P occupying Ti sites at the (011) twin plane in C54 TiSi₂, 3.53 solute atoms per square nanometre, a-axis shortest, c-axis longest
functional: PBEsol + Landauer transport
remark: the same calculation in r2SCAN missed its lab check on pure metals' clean boundaries; may not be converged
segregation-induced change in GB specific resistance: 1.23 fΩ m²
specific resistance: 2.02 fΩ m²
1 − T̄ (T̄ = mean electron transmission probability): 55.2 %
area-normalized Landauer conductance: 0.2736 ×10¹⁵ S/m²

the gas-phase dissociative ionization e⁻ + Ir(chd) → Ir + chd⁺ + 2 e⁻, chd: 1,3-cyclohexadiene
functional: ωB97M-V//ωB97X-D3(BJ)
remark: not checked against measurements; unsure, as CCSD(T) disagrees; includes a large, rough spin-orbit shift
thermodynamic energy threshold E_thr at 0 K: 10.01 eV